First-principles data

Calculations on AlCu₃In₂Ir₆ (C2/m) with PBEsol yield a bulk modulus of 226 GPa.

With PET-MAD-S 1.6 (machine-learned potential), we obtain for CaCu₄P₂ (Cmmm) a bulk modulus of 78 GPa.

Calculations on CoCu₄Zr (F4̄3m) with EAM (force field) yield a bulk modulus of 144 GPa.

With SevenNet-l3i5 (machine-learned potential), we obtain for Sr3PbH2 (Cmcm) (on the lattice of Ca3PbH2) a bulk modulus of 50 GPa.

Calculations on Cs₂F₆Pd (Fm3̄m) (at the lattice parameters of Fr₂PdF₆) with PET-MAD-S 1.6 (machine-learned potential) yield a bulk modulus of 18 GPa.

Calculations on PbSiTa₄V₆ (P3̄m1) with PET-OMat-S (machine-learned potential) yield a bulk modulus of 178 GPa.

With PET-MAD-S 1.6 (machine-learned potential), we obtain for Zr3Nb5Si8 (Pm) a bulk modulus of 167 GPa.

With rev-vdW-DF2, we obtain for PoPBr (P3m1) a bulk modulus of 48 GPa.

Calculations on Co₄Fe₃Si (I4/mmm) with MACE-MPA-0 (machine-learned potential) yield a bulk modulus of 212 GPa.

Calculations on Ni₂RuSc₄Zn (R3̄m) with MACE-MPA-0 (machine-learned potential) yield a bulk modulus of 101 GPa.

Calculations on Cu2TiN2 (P-3m1) with PBEsol yield a bulk modulus of 199 GPa.

Calculations on HfNb₂O₈W (Cmmm) with PBEsol yield a bulk modulus of 252 GPa.

Calculations on As₃Cd₂CsMg₂ (P4̄m2) with PET-MAD-S 1.6+D3(BJ) (machine-learned potential) yield a bulk modulus of 32 GPa.

Calculations on W2ZrS5Te (P3m1) with rVV10 yield a bulk modulus of 51 GPa.

Calculations on As₄BeCdSi₂ (I4̄) with r2SCAN yield a bulk modulus of 75 GPa.

With MACE-MPA-0 (machine-learned potential), we obtain for Al2Zr2Se3S3 (Pm) a bulk modulus of 50 GPa.

With r2SCAN, we obtain for In₂MgS₃ (P3̄m1) (at the lattice parameters of MgY₂S₃) a bulk modulus of 80 GPa.

Calculations on Ti2W5 (C2/m) with MACE-MPA-0 (machine-learned potential) yield a bulk modulus of 249 GPa.

With MACE-MPA-0 (machine-learned potential), we obtain for GdOSn (P4/nmm) a bulk modulus of 74 GPa.

With rVV10, we obtain for C₆H₅ClN₂ (P1̄) a bulk modulus of 15 GPa.

With r2SCAN, we obtain for AlBa₂PSn (P2₁/m) a bulk modulus of 31 GPa.

Calculations on Ba2SnZr3O9 (P4/mmm) with MACE-MPA-0 (machine-learned potential) yield a bulk modulus of 156 GPa.

Calculations on As₄Ni₂Pd₂TiZr₂ (Pm) with PBEsol yield a bulk modulus of 147 GPa.

Calculations on InPd₄SbSn₂ (Pmm2) (at the lattice parameters of Ni₄InSn₂Sb) with r2SCAN yield a bulk modulus of 239 GPa.

Calculations on Ge₂In₄La₃ (C2/m) with HSE06 yield a bulk modulus of 57 GPa.

With PBEsol, we obtain for IrKSe₂ (P3̄m1) a bulk modulus of 63 GPa.

Calculations on Pt₂Ta₃ (I4/mmm) with EAM (force field) (remark: doubtful: it relaxed to a cell whose proportions differ from the given one's by over 8%) yield a bulk modulus of 192 GPa.

Calculations on AuNb₃Ta₂ (Cmmm) with HSE06 yield a bulk modulus of 193 GPa.

Calculations on silicon monoselenide (Cmc2₁) with rev-vdW-DF2 yield a bulk modulus of 28 GPa.

Calculations on Al₂N₃Ti (Cmmm) (at the lattice parameters of Sc₂TiN₃) with PBEsol yield a bulk modulus of 116 GPa.

Calculations on L12 Pd3Sn (Pm-3m) with WC yield a bulk modulus of 171 GPa.

With PET-MAD-S 1.6 (machine-learned potential), we obtain for CsPF4 (C2) a bulk modulus of 15 GPa.